Simulation summary

Task: estimate the HSEsol result for silicon replacing antimony (SiSb) (next to 1 Al and 3 In) in Al$_{3}$As$_{3}$In$_{2}$Sb$_{2}$ (space group Cm, no. 8) (1 in every 6 substituted) (remark: doubtful).
Answer: total magnetization of the cell 0.000 μB and maximum atom-resolved spin moment 0.000 μB

Q: What does LDA give for Be$_{4}$La$_{2}$O$_{10}$ScY (space group P1, no. 1) (remark: doubtful)?
A: The electron band mass is 2.63 mₑ.

Task: estimate the PBE+D3(BJ) result for a neutral tin-site vacancy (VSn) in GeSe$_{6}$Sn$_{2}$ (space group C2/m, no. 12) (27 atoms per supercell, pure elements as reference).
Answer: formation energy E$_{f}$ 2.1 eV

Q: What does GGA-PBEsol give for the (100) surface plane of HInO$_{2}$ (space group Pmn2$_{1}$, no. 31) (slab thickness = 8.2 Å)?
A: The E$_{vac}$ − E$_{VBM}$ is 6.3 eV.